## (101)-oriented alpha-cristobalite SiO₂ with 4.9 Q3 Si-OH surface sites per nm², band of the rock of CH3 bonded to C (mixed with the rock of CH2 bonded to C and N; the 4th highest in wavenumber of 7 such; 3 modes per cell) at the reacting site after the step O-H* + Hf(NEt2)4 → O-Hf(NEt2)3* + HNEt2, cell area 1.6 nm²
DFT-PBEsol results
remark: such values missed their lab check in r2SCAN+rVV10; the product may have lower forms
intensity-weighted harmonic frequency ΣI_iω_i/ΣI_i: 749 cm-1